MgPtAs (space group F-43m) was studied in r2SCAN+SOC, where its density of electronic states g(E) within roughly 0.4 eV on either side of the Fermi level equals 0.409 states/eV per atom.
A substitutional Cd impurity at the In site (site 2 of 2) in TlInBr3 (space group R3) (1 of 6 replaced) was studied in hybrid DFT (HSE06), where its calculated largest gap near E_F equals 0.475 eV and its calculated HOMO-LUMO gap equals 0.000 eV.
Within DFT (LDA), Ca4ZnO5 (space group I4) is found to have an electron effective mass of 0.40 m₀.
A substitutional Ru impurity at the Co site (next to 6 Co, 3 Fe and 3 Ni) in FeCoNi3 (space group P3m1) (25% Ru substitution) was studied in DFT (PBEsol), where its cell length a equals 2.483 Å, its c-axis length equals 20.07 Å, its mean distance between the dopant and its 12 nearest neighbours equals 2.505 Å and its change in average atomic volume equals 1.795 %.